Pt5TlAs in P4/mmm, r2SCAN-relaxed structure by r²SCAN -> ballistic-limit conductance per cross-sectional area, current crossing the (001) plane 0.221 ×10¹⁵ S/m², ballistic-limit conductance per cross-sectional area, current crossing the (100) plane 0.175 ×10¹⁵ S/m², ballistic-limit conductance per cross-sectional area, current crossing the (110) plane 0.187 ×10¹⁵ S/m², ballistic-limit conductance per cross-sectional area, current crossing the (101) plane 0.198 ×10¹⁵ S/m², ballistic-limit conductance per cross-sectional area, current crossing the (111) plane 0.197 ×10¹⁵ S/m²
a-SiO2 with an OH site density of 4.1 sites/nm², reaction O-H* + Ru(chd)(CO)3 → O-Ru(CO)3(chd·H)* (Ru(chd)(CO)3 = tricarbonyl(1,3-cyclohexadiene)ruthenium) at a full inhibitor layer of acetic acid (bound by AcOH + OH* → C2H3O2* + H2O; 3.4 per nm²), 1.45 nm² surface unit cell, gas-phase pressure of 10 Pa by transition-state theory on optB88-vdW//r²SCAN+rVV10 (remark: not checked against measurements; one patch of a glass that a learned potential made; the product can fall back, so it assumes a further step that takes 1 s; the slab has a lower form; with estimated vibrations) -> log10 of the net turnover frequency in s⁻¹ at 150 °C, neglecting competing reactions -28.5, log10 of the net turnover frequency in s⁻¹ at 250 °C, neglecting competing reactions -26.0, log10 of the net turnover frequency in s⁻¹ at 350 °C, neglecting competing reactions -24.3
Al2O3(0001) (α phase, clean surface), surface Al atom (bonded to 6 O; 0.7 Å below the adsorbate-free surface's top heavy atom) beside reacted SiCl4 (split into Cl3Si (on Al and O) and Cl (on Al)), at a coverage of 0.73/nm² by PBEsol ΔSCF on r²SCAN+rVV10 geometries (remark: its lab check passed, but had no case like this; its calibration, in a metal, may not carry over; other products may be lower) -> Al 2p3/2 core-level binding energy (CLBE, from the surface's pre-adsorption vacuum level, aligned to one measured peak) 78.65 eV
Ga dangling bond back-bonded to three N atoms near the interface of Si3N4 on the polar faces of GaN, 0.6 Å from the Si3N4/Ga-face GaN(0001) interface (interface 1), on the GaN side by TASK (remark: one site in one model; a metastable level in HSE06; the defect moves or rebonds away from this site; the same calculation in HSE06 failed its lab check on Si and SiC) -> Et − Ev (0/-1), GaN 1.85 eV
gas-phase reaction Ir(acac)(chd) + H2 → IrH(chd) + Hacac, acac: acetylacetonato, chd: 1,3-cyclohexadiene by transition-state theory on ωB97M-V (remark: not checked against measurements; the saddle lies below the separated products; oxidative addition wasn't searched) -> log10 of the pseudo-first-order rate constant in s⁻¹ at 100 Pa of co-reactant and 200 °C -8.3, log10 of the pseudo-first-order rate constant in s⁻¹ at 100 Pa of co-reactant and 300 °C -6.2, log10 of the pseudo-first-order rate constant in s⁻¹ at 100 Pa of co-reactant and 400 °C -4.6
Al-doped SiGe (F-43m, 7.3×10²⁰ cm⁻³, 3.12% of Ge sites substituted), ordered alloy supercell, periodic charge-neutral doping, pristine r2SCAN lattice constants, SOC not included by r²SCAN (remark: not checked against measurements) -> EV − EF (undoped host with the same number of holes in jellium) 0.295 eV
Sn(NMe2)4 adsorbed on bare monoclinic HfO2(-111), molecularly adsorbed at 0.76 per nm² by r²SCAN+rVV10 -> slab deformation energy 1.13 eV, adsorbate contribution to the deformation energy 1.69 eV, adsorbate-slab interaction energy, excluding deformation energies -6.29 eV, ΔEc,nl on adsorption (nonlocal dispersion term) -1.15 eV
titanium(III) nitride in Fm-3m, under uniaxial strain perpendicular to (100), in-plane lattice parameters fixed by RPBE -> true stress σ at a tensile strain of 1.2% 6.13 GPa, true stress σ at a tensile strain of 3% 13.6 GPa, true stress σ at a tensile strain of 6% 22.7 GPa
bare copper(111), RuO4 adsorbed on a full inhibitor layer of pivalic acid (bound by tBuCOOH → C5H9O2* + ½ H2; 3.4 per nm²), less one molecule per cell,, 1.48 nm² surface unit cell, gas-phase pressure of 10 Pa by transition-state theory on optB88-vdW//r²SCAN+rVV10 (remark: not checked against measurements; the inhibitors move aside, over an unknown barrier; with estimated vibrations) -> log10 of the fractional coverage of physisorbed or chemisorbed intact molecules in equilibrium with the gas at 250 °C, not counting reactions 0.0
gaseous Ti(SiH3)(OMe)3⁻, doublet, anion of: trimethoxo(silyl)titanium by ωB97X-D3(BJ) -> minimum Hirshfeld spin population on a single methoxide ligand 0.01, highest single-ligand methoxide spin population (Hirshfeld analysis) 0.05
O vacancy in amorphous In–Ga–Zn–O with a cation ratio In:Ga:Zn of 3:1:2, EF = E_CBM, μ = ½E(O2) by HSE06 (relaxed in HSE06) (remark: a learned potential made the glass; not checked against measurements) -> standard deviation over samples of the minimum E_form plus long-range migration barrier, charge state +2 0.25 eV
loss of one F atom from adsorbed SiF2I2 to the surface, forming SiFI2* and F*, on Si-terminated MoSi2(112) in the tetragonal phase by harmonic transition-state theory on rev-vdW-DF2 (remark: this method missed its lab check on barriers) -> log10 kf(200 °C) in s⁻¹ 5.1, log10 kf(300 °C) in s⁻¹ 6.5, log10 kf(400 °C) in s⁻¹ 7.5, log10 of the reverse rate constant in s⁻¹ at 300 °C, per site at unit coverages -5.3, reactive sticking coefficient at 300 °C (log10) -6.1